{"formula": "Mo2Re2S5TeSe2", "sg": "Pm", "xc": "rMGGAC", "average DOS within approximately ±0.4 eV of the Fermi level [states/eV per atom]": 0.416}
{"formula": "CoPd4", "sg": "I4/m", "case": "collinear AFM, moments changing sign from one (110) plane to the next", "xc": "r²SCAN", "average DOS within approximately ±0.4 eV of the Fermi level [states/eV per atom]": 1.433, "maximum spin magnetic moment on a single atom [μB]": 2.316}
{"formula": "Ti5W3C2N2", "sg": "C2", "xc": "r²SCAN", "average DOS within approximately ±0.4 eV of the Fermi level [states/eV per atom]": 0.566}
{"formula": "FePd2PtNi4", "sg": "Pm", "xc": "PBEsol", "remark": "doubtful: it relaxed to a cell whose proportions differ from the given one's by over 8%", "average DOS within approximately ±0.4 eV of the Fermi level [states/eV per atom]": 1.173, "spin polarization P close to the Fermi level [%]": -46.91, "maximum spin magnetic moment on a single atom [μB]": 3.082, "energy relative to the ordered Pmmm structure [meV per atom]": 3.337}
{"formula": "Ti8Fe3Ag", "sg": "P4/mmm", "xc": "MS-PBEl", "average DOS within approximately ±0.4 eV of the Fermi level [states/eV per atom]": 0.877}
{"formula": "AgGe2Te3", "sg": "C2/c", "case": "under biaxial strain of +2% in the (010) plane", "xc": "r²SCAN", "average DOS within approximately ±0.4 eV of the Fermi level [states/eV per atom]": 0.440, "ΔE vs. the undeformed cell [meV per atom]": 5.714, "mean biaxial stress (tension positive) [GPa]": 1.806}
{"formula": "La4Cd4SiGe3", "sg": "C2", "xc": "LDA", "average DOS within approximately ±0.4 eV of the Fermi level [states/eV per atom]": 0.559}
{"formula": "MoNbS4", "sg": "Pmmn", "case": "on the lattice of MoReS4", "xc": "r2SCAN+SOC", "average DOS within approximately ±0.4 eV of the Fermi level [states/eV per atom]": 0.492}
{"formula": "TiNi4Zn2Ge", "sg": "Immm", "xc": "r2SCAN+rVV10", "average DOS within approximately ±0.4 eV of the Fermi level [states/eV per atom]": 0.504, "total energy minus that of the P4/mmm configuration in which 100% of pairs are unlike [meV per atom]": -6.037}
{"formula": "BaMg2LaFe", "sg": "Imma", "case": "C2/m-ordered", "xc": "r²SCAN", "average DOS within approximately ±0.4 eV of the Fermi level [states/eV per atom]": 0.710, "energy relative to the ordered P4/mmm structure [meV per atom]": 54.38}
{"formula": "PuGe3", "sg": "Pm-3m", "xc": "LDA (VWN)", "remark": "not the ground state", "average DOS within approximately ±0.4 eV of the Fermi level [states/eV per atom]": 1.399, "maximum spin magnetic moment on a single atom [μB]": 4.636}
{"formula": "ReWSe4", "sg": "P-3m1", "xc": "r2SCAN+SOC", "remark": "doubtful: a missing or small moment may come from starting with too little spin, or none", "average DOS within approximately ±0.4 eV of the Fermi level [states/eV per atom]": 0.462}
{"formula": "Hf8NiAu3", "sg": "P4/mmm", "xc": "PBEsol", "average DOS within approximately ±0.4 eV of the Fermi level [states/eV per atom]": 0.546}
{"formula": "MnFePdNi", "sg": "Pmmm", "xc": "MS2", "average DOS within approximately ±0.4 eV of the Fermi level [states/eV per atom]": 0.653, "maximum spin magnetic moment on a single atom [μB]": 3.579}
{"formula": "MgHf4TiNi6", "sg": "Imm2", "case": "+1% biaxial strain in the (001) plane, other dimensions held", "xc": "vdW-DF2", "average DOS within approximately ±0.4 eV of the Fermi level [states/eV per atom]": 0.820}
{"formula": "TiCo6Ge6", "sg": "P6/mmm", "xc": "HISS", "average DOS within approximately ±0.4 eV of the Fermi level [states/eV per atom]": 0.250}
{"formula": "SiTe2", "sg": "Pa-3", "case": "-1.6% uniaxial strain along [111]", "xc": "r2SCAN+rVV10", "average DOS within approximately ±0.4 eV of the Fermi level [states/eV per atom]": 0.548}
{"formula": "Mn2Ge", "sg": "P63/mmc", "case": "FM state", "xc": "HSE06", "average DOS within approximately ±0.4 eV of the Fermi level [states/eV per atom]": 0.323, "spin polarization P close to the Fermi level [%]": -27.30, "maximum spin magnetic moment on a single atom [μB]": 3.506}
{"formula": "Fe2OTeCl2", "sg": "Pmmn", "case": "at 1 GPa", "xc": "v2-sregTM", "average DOS within approximately ±0.4 eV of the Fermi level [states/eV per atom]": 0.521, "spin polarization P close to the Fermi level [%]": -17.65, "maximum spin magnetic moment on a single atom [μB]": 3.454}
{"formula": "Zr4HfAlN6", "sg": "C2/m", "xc": "PBEsol", "average DOS within approximately ±0.4 eV of the Fermi level [states/eV per atom]": 0.279, "Voigt–Reuss–Hill shear modulus [GPa]": 100.1, "VRH-averaged elastic modulus E [GPa]": 248.5, "ν_VRH": 0.241, "aggregate compressional wave velocity V_P [km/s]": 6.374, "transverse wave speed c_T in a polycrystalline solid [km/s]": 3.725}
{"formula": "C12H8Br2AuN4", "sg": "P-1", "case": "pressure: 10 GPa", "xc": "LDA", "remark": "doubtful: the average over energy may be far from the value at the Fermi level itself, and can even change the other way", "average DOS within approximately ±0.4 eV of the Fermi level [states/eV per atom]": 0.102}
{"formula": "NbHf2O6", "sg": "P42/mnm", "xc": "PBEsol", "average DOS within approximately ±0.4 eV of the Fermi level [states/eV per atom]": 0.570}
{"formula": "CaRuCuSi2", "sg": "F222", "case": "I-4m2-ordered", "xc": "HISS", "average DOS within approximately ±0.4 eV of the Fermi level [states/eV per atom]": 0.407}
{"formula": "Hf2Ti2Cr3N7", "sg": "R3m", "case": "pressure: 6 GPa", "xc": "TM", "average DOS within approximately ±0.4 eV of the Fermi level [states/eV per atom]": 0.276, "spin polarization P close to the Fermi level [%]": -40.05, "maximum spin magnetic moment on a single atom [μB]": 2.207}